{"compound": "CuAl2-type Zr₂Ni", "method": "r2SCAN", "ωp [eV]": 3.07, "square root of the mean-square Fermi velocity [×10⁵ m/s]": 2.61, "ρλ [×10⁻¹⁶ Ω m²]": 15.2, "smallest principal plasma frequency [eV]": 2.65, "largest principal value of ωp [eV]": 3.25, "ρλ along the most favorable axis [×10⁻¹⁶ Ω m²]": 14.2}
{"compound": "Pr₃Pt₂ intermetallic", "space_group": "R3̄, #148", "method": "r2SCAN", "ωp [eV]": 2.09, "square root of the mean-square Fermi velocity [×10⁵ m/s]": 2.21, "ρλ [×10⁻¹⁶ Ω m²]": 27.3, "smallest principal plasma frequency [eV]": 2.07, "largest principal value of ωp [eV]": 2.10, "ρλ along the most favorable axis [×10⁻¹⁶ Ω m²]": 27.0}
{"compound": "zinc indium fluoride (Zn₂In₂F₇)", "space_group": "C2/m, #12", "method": "r2SCAN", "ωp [eV]": 2.16, "square root of the mean-square Fermi velocity [×10⁵ m/s]": 3.88, "ρλ [×10⁻¹⁶ Ω m²]": 42.0, "smallest principal plasma frequency [eV]": 0.64, "largest principal value of ωp [eV]": 3.61, "ρλ along the most favorable axis [×10⁻¹⁶ Ω m²]": 15.0}
{"compound": "CeAcSbO2", "space_group": "I4mm", "method": "r2SCAN", "ωp [eV]": 2.39, "square root of the mean-square Fermi velocity [×10⁵ m/s]": 3.09, "ρλ [×10⁻¹⁶ Ω m²]": 33.5, "smallest principal plasma frequency [eV]": 0.39, "largest principal value of ωp [eV]": 2.91, "ρλ along the most favorable axis [×10⁻¹⁶ Ω m²]": 22.8}
{"compound": "NbVNi intermetallic", "space_group": "Amm2, #38", "method": "r2SCAN", "ωp [eV]": 2.07, "square root of the mean-square Fermi velocity [×10⁵ m/s]": 1.67, "ρλ [×10⁻¹⁶ Ω m²]": 20.5, "smallest principal plasma frequency [eV]": 1.85, "largest principal value of ωp [eV]": 2.36, "ρλ along the most favorable axis [×10⁻¹⁶ Ω m²]": 16.7}
{"compound": "SrLaPt", "space_group": "P4/mmm", "method": "r2SCAN", "ωp [eV]": 3.46, "square root of the mean-square Fermi velocity [×10⁵ m/s]": 4.88, "ρλ [×10⁻¹⁶ Ω m²]": 21.5, "smallest principal plasma frequency [eV]": 2.88, "largest principal value of ωp [eV]": 3.72, "ρλ along the most favorable axis [×10⁻¹⁶ Ω m²]": 19.2}
{"compound": "barium manganese carbide (BaMnC)", "space_group": "P4/nmm, #129", "method": "r2SCAN+rVV10", "ωp [eV]": 2.26, "square root of the mean-square Fermi velocity [×10⁵ m/s]": 3.69, "ρλ [×10⁻¹⁶ Ω m²]": 37.6, "smallest principal plasma frequency [eV]": 0.79, "largest principal value of ωp [eV]": 2.71, "ρλ along the most favorable axis [×10⁻¹⁶ Ω m²]": 26.4}
{"compound": "iron tin phosphide (Fe₂SnP)", "space_group": "Pmmn, #59", "method": "r2SCAN", "ωp [eV]": 2.97, "square root of the mean-square Fermi velocity [×10⁵ m/s]": 3.22, "ρλ [×10⁻¹⁶ Ω m²]": 19.7, "smallest principal plasma frequency [eV]": 2.33, "largest principal value of ωp [eV]": 3.70, "ρλ along the most favorable axis [×10⁻¹⁶ Ω m²]": 13.1}
{"compound": "SrPt₂Al intermetallic", "space_group": "Pnma, #62", "method": "r2SCAN", "ωp [eV]": 3.46, "square root of the mean-square Fermi velocity [×10⁵ m/s]": 5.66, "ρλ [×10⁻¹⁶ Ω m²]": 24.3, "smallest principal plasma frequency [eV]": 2.97, "largest principal value of ωp [eV]": 4.11, "ρλ along the most favorable axis [×10⁻¹⁶ Ω m²]": 18.0}
{"compound": "Hf8C5N3", "space_group": "R-3m", "method": "r2SCAN", "ωp [eV]": 6.14, "square root of the mean-square Fermi velocity [×10⁵ m/s]": 9.84, "ρλ [×10⁻¹⁶ Ω m²]": 13.0, "smallest principal plasma frequency [eV]": 6.07, "largest principal value of ωp [eV]": 6.17, "ρλ along the most favorable axis [×10⁻¹⁶ Ω m²]": 12.9}
{"compound": "Zr₃CoGa intermetallic", "space_group": "C2/m, #12", "method": "r2SCAN", "ωp [eV]": 2.09, "square root of the mean-square Fermi velocity [×10⁵ m/s]": 1.87, "ρλ [×10⁻¹⁶ Ω m²]": 23.5, "smallest principal plasma frequency [eV]": 2.00, "largest principal value of ωp [eV]": 2.13, "ρλ along the most favorable axis [×10⁻¹⁶ Ω m²]": 22.4}
{"compound": "Ti5InBi2", "space_group": "I4/mcm", "method": "r2SCAN", "ωp [eV]": 2.03, "square root of the mean-square Fermi velocity [×10⁵ m/s]": 1.98, "ρλ [×10⁻¹⁶ Ω m²]": 26.5, "smallest principal plasma frequency [eV]": 1.36, "largest principal value of ωp [eV]": 2.94, "ρλ along the most favorable axis [×10⁻¹⁶ Ω m²]": 14.0}
{"compound": "U₂Pt₂In intermetallic", "space_group": "P4/mbm, #127", "method": "r2SCAN", "ωp [eV]": 2.03, "square root of the mean-square Fermi velocity [×10⁵ m/s]": 1.88, "ρλ [×10⁻¹⁶ Ω m²]": 25.2, "smallest principal plasma frequency [eV]": 1.96, "largest principal value of ωp [eV]": 2.16, "ρλ along the most favorable axis [×10⁻¹⁶ Ω m²]": 21.4}
{"compound": "Sc3Ni2Cu", "space_group": "P4/mmm", "method": "r2SCAN", "ωp [eV]": 5.68, "square root of the mean-square Fermi velocity [×10⁵ m/s]": 5.49, "ρλ [×10⁻¹⁶ Ω m²]": 8.56, "smallest principal plasma frequency [eV]": 4.83, "largest principal value of ωp [eV]": 6.06, "ρλ along the most favorable axis [×10⁻¹⁶ Ω m²]": 7.65}
{"compound": "L10 NiCu", "space_group": "P4/mmm", "method": "r2SCAN", "ωp [eV]": 6.41, "square root of the mean-square Fermi velocity [×10⁵ m/s]": 4.44, "ρλ [×10⁻¹⁶ Ω m²]": 6.20, "smallest principal plasma frequency [eV]": 6.17, "largest principal value of ωp [eV]": 6.53, "ρλ along the most favorable axis [×10⁻¹⁶ Ω m²]": 5.81}
{"compound": "MgHfTi intermetallic", "space_group": "P4/nmm, #129", "method": "r2SCAN", "ωp [eV]": 2.83, "square root of the mean-square Fermi velocity [×10⁵ m/s]": 3.16, "ρλ [×10⁻¹⁶ Ω m²]": 21.8, "smallest principal plasma frequency [eV]": 1.65, "largest principal value of ωp [eV]": 3.26, "ρλ along the most favorable axis [×10⁻¹⁶ Ω m²]": 16.1}
{"compound": "La5P4Te", "space_group": "Immm", "method": "r2SCAN+rVV10", "ωp [eV]": 2.78, "square root of the mean-square Fermi velocity [×10⁵ m/s]": 6.11, "ρλ [×10⁻¹⁶ Ω m²]": 40.4, "smallest principal plasma frequency [eV]": 2.32, "largest principal value of ωp [eV]": 3.11, "ρλ along the most favorable axis [×10⁻¹⁶ Ω m²]": 32.7}
{"compound": "CaScHf2N4", "space_group": "Imma", "method": "r2SCAN", "ωp [eV]": 4.87, "square root of the mean-square Fermi velocity [×10⁵ m/s]": 8.58, "ρλ [×10⁻¹⁶ Ω m²]": 17.9, "smallest principal plasma frequency [eV]": 4.63, "largest principal value of ωp [eV]": 4.99, "ρλ along the most favorable axis [×10⁻¹⁶ Ω m²]": 17.1}
{"compound": "Ag5PdSe5", "space_group": "C2/m", "method": "r2SCAN", "ωp [eV]": 4.00, "square root of the mean-square Fermi velocity [×10⁵ m/s]": 6.13, "ρλ [×10⁻¹⁶ Ω m²]": 19.7, "smallest principal plasma frequency [eV]": 2.90, "largest principal value of ωp [eV]": 5.17, "ρλ along the most favorable axis [×10⁻¹⁶ Ω m²]": 12.9}
{"compound": "CaScAu₄ intermetallic", "space_group": "P4/mmm, #123", "method": "r2SCAN", "ωp [eV]": 4.73, "square root of the mean-square Fermi velocity [×10⁵ m/s]": 6.18, "ρλ [×10⁻¹⁶ Ω m²]": 14.4, "smallest principal plasma frequency [eV]": 4.49, "largest principal value of ωp [eV]": 5.17, "ρλ along the most favorable axis [×10⁻¹⁶ Ω m²]": 12.2}
{"compound": "ZrRh₂ intermetallic", "space_group": "P6₃/mmc, #194", "method": "r2SCAN", "ωp [eV]": 3.60, "square root of the mean-square Fermi velocity [×10⁵ m/s]": 3.95, "ρλ [×10⁻¹⁶ Ω m²]": 16.2, "smallest principal plasma frequency [eV]": 3.17, "largest principal value of ωp [eV]": 4.35, "ρλ along the most favorable axis [×10⁻¹⁶ Ω m²]": 9.99}
{"compound": "hexagonal MnNiGe", "space_group": "P6₃/mmc, #194", "method": "r2SCAN", "ωp [eV]": 3.35, "square root of the mean-square Fermi velocity [×10⁵ m/s]": 4.31, "ρλ [×10⁻¹⁶ Ω m²]": 20.1, "smallest principal plasma frequency [eV]": 2.84, "largest principal value of ωp [eV]": 4.19, "ρλ along the most favorable axis [×10⁻¹⁶ Ω m²]": 13.7}
{"compound": "BaSc₄Al₅ intermetallic", "space_group": "P4/mmm, #123", "method": "r2SCAN", "ωp [eV]": 3.17, "square root of the mean-square Fermi velocity [×10⁵ m/s]": 3.83, "ρλ [×10⁻¹⁶ Ω m²]": 20.7, "smallest principal plasma frequency [eV]": 1.68, "largest principal value of ωp [eV]": 3.70, "ρλ along the most favorable axis [×10⁻¹⁶ Ω m²]": 15.5}
{"compound": "magnesium zinc aluminum germanide (Mg₃ZnAl₃Ge₂)", "space_group": "P6̄2m, #189", "method": "r2SCAN", "ωp [eV]": 4.27, "square root of the mean-square Fermi velocity [×10⁵ m/s]": 7.19, "ρλ [×10⁻¹⁶ Ω m²]": 20.9, "smallest principal plasma frequency [eV]": 4.24, "largest principal value of ωp [eV]": 4.32, "ρλ along the most favorable axis [×10⁻¹⁶ Ω m²]": 20.3}
{"compound": "Mn5Al2SiB2", "space_group": "P4/mbm", "method": "r2SCAN", "ωp [eV]": 2.70, "square root of the mean-square Fermi velocity [×10⁵ m/s]": 2.71, "ρλ [×10⁻¹⁶ Ω m²]": 20.2, "smallest principal plasma frequency [eV]": 2.35, "largest principal value of ωp [eV]": 3.30, "ρλ along the most favorable axis [×10⁻¹⁶ Ω m²]": 15.0}
{"compound": "BaMg₂PtZn intermetallic", "space_group": "I4mm, #107", "method": "r2SCAN", "ωp [eV]": 4.46, "square root of the mean-square Fermi velocity [×10⁵ m/s]": 6.03, "ρλ [×10⁻¹⁶ Ω m²]": 16.5, "smallest principal plasma frequency [eV]": 4.37, "largest principal value of ωp [eV]": 4.51, "ρλ along the most favorable axis [×10⁻¹⁶ Ω m²]": 15.5}
{"compound": "Ca2AgAl", "space_group": "P4/mmm", "method": "r2SCAN", "ωp [eV]": 5.67, "square root of the mean-square Fermi velocity [×10⁵ m/s]": 7.20, "ρλ [×10⁻¹⁶ Ω m²]": 11.7, "smallest principal plasma frequency [eV]": 5.30, "largest principal value of ωp [eV]": 5.84, "ρλ along the most favorable axis [×10⁻¹⁶ Ω m²]": 11.4}
{"compound": "Zr3RuCu", "space_group": "Cmcm", "method": "r2SCAN", "ωp [eV]": 2.91, "square root of the mean-square Fermi velocity [×10⁵ m/s]": 2.68, "ρλ [×10⁻¹⁶ Ω m²]": 17.2, "smallest principal plasma frequency [eV]": 2.60, "largest principal value of ωp [eV]": 3.41, "ρλ along the most favorable axis [×10⁻¹⁶ Ω m²]": 12.8}
{"compound": "AsTe₂", "space_group": "P3̄m1, #164", "method": "r2SCAN+rVV10", "ωp [eV]": 9.22, "square root of the mean-square Fermi velocity [×10⁵ m/s]": 12.7, "ρλ [×10⁻¹⁶ Ω m²]": 7.60, "smallest principal plasma frequency [eV]": 8.80, "largest principal value of ωp [eV]": 10.00, "ρλ along the most favorable axis [×10⁻¹⁶ Ω m²]": 6.72}
{"compound": "Ta₂Ni₉Ag intermetallic", "space_group": "P4/mmm, #123", "method": "r2SCAN", "ωp [eV]": 2.64, "square root of the mean-square Fermi velocity [×10⁵ m/s]": 3.63, "ρλ [×10⁻¹⁶ Ω m²]": 27.5, "smallest principal plasma frequency [eV]": 1.90, "largest principal value of ωp [eV]": 2.94, "ρλ along the most favorable axis [×10⁻¹⁶ Ω m²]": 21.7}
{"compound": "Sr₂NiRh₄Sn₃ intermetallic", "space_group": "P4̄m2, #115", "method": "r2SCAN", "ωp [eV]": 2.41, "square root of the mean-square Fermi velocity [×10⁵ m/s]": 2.94, "ρλ [×10⁻¹⁶ Ω m²]": 27.1, "smallest principal plasma frequency [eV]": 1.84, "largest principal value of ωp [eV]": 2.66, "ρλ along the most favorable axis [×10⁻¹⁶ Ω m²]": 23.9}
{"compound": "Ni₅Al₆ intermetallic", "space_group": "Immm, #71", "method": "r2SCAN", "ωp [eV]": 5.01, "square root of the mean-square Fermi velocity [×10⁵ m/s]": 5.42, "ρλ [×10⁻¹⁶ Ω m²]": 11.4, "smallest principal plasma frequency [eV]": 4.36, "largest principal value of ωp [eV]": 5.55, "ρλ along the most favorable axis [×10⁻¹⁶ Ω m²]": 9.58}